| Crystal | Symmetry | Case | Method | Remark | ¹³C Fermi contact term a [MHz] | ¹³C anisotropic hyperfine parameter b (A∥ = a + 2b) [MHz] | Voronoi spin population of the atom [electrons] |
|---|---|---|---|---|---|---|---|
| 4H-SiC | - | Fᵢ–Al_{Si}, 4H polytype, charge -1, spin 1/2, on the hexagonal site of Si, about C1 symmetry, nucleus: C with 4 Si at 1.88 to 1.89 Å, 2.8 Å from the atom with the most spin | PBEsol on HSE06 geometries | this charge is never the stable one | 16.2 | 6.98 | 0.066 |
| C | Fd-3m | Tc on C's site, charge 0, spin 1/2, about D2d symmetry, nucleus: C with 4 C at 1.52 to 1.54 Å, 5.06 Å from the atom with the most spin, mean of 4 alike | PBEsol on HSE06 geometries | - | 2.50 | 0.26 | 0.002 |